| Crystal | Case | Theory | Remark | Maximum F-Ir-F angle [°] |
|---|---|---|---|---|
| gaseous IrMeF3 | name: trifluoro(methyl)iridium | ωB97X-D3(BJ) | a ground state's spin is unsure | 172 |